Computed values

## YAu2Si2 [I4/mmm, No. 139], wavelength: 633, thickness: 10
PBE, for the best-conducting or the mean polarisation results
energy of the lowest plasmon for the best-conducting or the mean polarisation: 14.58 eV

## α-LiNH2 [I-4]
r2SCAN+rVV10 results
magnetic moment: 0.00 μB/atom